Calculated properties

| Compound | Symmetry | System | Functional | Remark | Result |
|---|---|---|---|---|---|
| wurtzite GaN | P63mc | Mn on Ga's site next to a vacancy of N, charge +3, spin 2, about Cs symmetry, nucleus: Ga with 4 N at 1.93 to 1.99 Å, 3.12 Å from the atom with the most spin, mean of 2 alike | HSE06 | - | quadrupole coupling eQVzz/h of ⁶⁹Ga 14.3 MHz; field-gradient asymmetry η 0.24; net spin on the atom (in its Voronoi cell) 0.009 electrons; net s spin on the atom (in its PAW sphere) 0.003 electrons; net p spin on the atom (in its PAW sphere) 0.007 electrons |
| Mo impurity in the Σ27 (115)/[1-10] symmetrical tilt grain boundary of fcc Cu | - | solute on the Cu site 2.0 Å away from the interface plane, boundary area of 1.00 nm² per solute atom | r²SCAN | this method missed its lab check | segregation energy from a substitutional site in bulk Cu (negative if bound) -0.11 eV |
| threefold-coordinated Ga atom with one dangling bond and three N neighbours, near the interface between SiO2 and the polar faces of Al0.25Ga0.75N | - | 0.6 Å into the Al0.25Ga0.75N from interface 1, the metal face, (0001), of Al0.25Ga0.75N against SiO2, total charge 0, reaction: among the atoms of Ga• + H2O, a step that breaks Ga-O and O-H and forms Al-O, Ga-H, Ga-O and Ga-O | r2SCAN+rVV10 | one path at one site in one model; a more direct path may be much lower; may include a change elsewhere in the stack; the products have a lower arrangement; not checked against measurements | reverse barrier 0.04 eV |
| O diffusion along the (10-12)[1-210] symmetric tilt grain boundary in hcp Ti | - | - | RPBE | the same calculation in r2SCAN missed its lab check; not relaxed in its magnetic state | activation energy including any defect formation (along [1-210]) 1.27 eV; activation energy including any defect formation (along [10-1-1]) 1.53 eV; activation energy in the easiest direction minus the bulk's -0.67 eV; activation energy in the easiest direction minus the bulk's, plus the segregation energy -0.75 eV |
| the reaction HCOOH* → HCOO* + H* on Ru(0001) precovered with 1.3 chd per nm² | - | 1.59 nm² cell, chd: 1,3-cyclohexadiene | RPBE//rev-vdW-DF2 | not checked against measurements; the search may have missed a lower arrangement of the layer | reaction energy (each species adsorbed separately) -0.95 eV |
| Si(100)-(2×1) saturated with coadsorbed NH2 and H (one of each per dimer, NH2 in a same-side arrangement along the row) | - | etch step (*Si)2(*SiH)Si(NH2) + HF(g) + HF(g) → (*Si)2(*SiH)SiF + HF(g) + NH3(g) (HF replacing NH2, with a second HF as the proton's relay), 1.18 nm² surface cell | rev-vdW-DF2//r2SCAN+rVV10 | r2SCAN+rVV10 missed its lab check on barriers; a higher saddle may lie on the way; the saddle covers only a later part of the step | activation barrier (from the adsorbed state) 0.48 eV; transition-state energy (relative to the separated reactants) -1.16 eV; overall barrier (largest rise from any state to a later one, desorption included) 0.85 eV |
| OH-terminated amorphous SiO2 (4.1 OH nm⁻²) | - | band of the antisymmetric C-H stretch of CH3 bonded to C (2 modes per cell) at the reacting site after the step O-H* + O-Si(nPr)Cl2* → (O)2Si(nPr)Cl* + HCl (earlier: Si(nPr)Cl3 binds at O-H and loses Cl as HCl), cell area 1.5 nm² | r2SCAN+rVV10 | one small patch, and a learned potential made the glass; the product may have lower forms | mean length of the stretching bonds 1.093 Å; Cartesian force constant between the bond's two atoms (along the bond) 29.8 eV/Å² |
| thermal ALD of NiSi on Ni/Si-terminated NiSi(111) from Ni(PF3)4, then SiH2Cl2 | - | doses: 10 Pa for 2 s then 100 Pa for 10 s, with 5 s purges | a mean-field microkinetic model on rev-vdW-DF2 (worse than guessing on published processes) | this model missed its lab check; some by-products' volatility is assumed; no growth of NiSi; that may be false, as this functional puts deposition too far uphill | net Si growth per cycle (100 °C) -0.0067 atoms/nm² |